DFT results

compound; symmetry; functional; remark; energy of mixing from Rb2TlAs and Rb2TlP in the Amm2 structure [meV/atom]
Rb6Tl3AsP2; C2; PBEsol+D3; doubtful: it includes the strain energy of another functional's geometry; 0.349